Simulation summary

Within LDA, Ge2HfZrO6 (I4mm) (P = 6 GPa) is found to have an electron effective mass m* of 0.50 m_e.

Hf2ZrBa3O9 (P-3m1) was studied in PBE, where its electron effective mass m* equals 0.49 m_e.

Within PBE, Al2Ga2GeO8 (Cm) is found to have an electron effective mass m* of 0.32 m_e.

Within PBE, GeHfO4 (Cmmm) is found to have an electron effective mass m* of 0.32 m_e.

Within revPBE, PbSnSi2O8 (Imm2) (P = 5 GPa) is found to have an electron effective mass m* of 0.24 m_e.

Within PBE, Sc2O2S (P63/mmc) (uniaxial strain ∥ [1-100]: +1%) is found to have an electron effective mass m* of 0.81 m_e.

Rb3Ca2Cl7 (I4/mmm) was studied in PBEsol, where its electron effective mass m* equals 0.43 m_e.

Within AM05+U, Zn2Hg2S3Se (P3m1) is found to have an electron effective mass m* of 0.07 m_e.

NbVNa2O6 (Fm-3m) was studied in WC (remark: doubtful), where its electron effective mass m* equals 0.38 m_e.

Al2InP3 (P3m1) was studied in PBE+D3(BJ), where its electron effective mass m* equals 0.36 m_e.

Cs2PtI6 (Fm-3m) was studied in PBEsol, where its electron effective mass m* equals 0.32 m_e.

Within PBEsol, Sn2ZrPb3O9 (Cmmm) is found to have an electron effective mass m* of 0.31 m_e.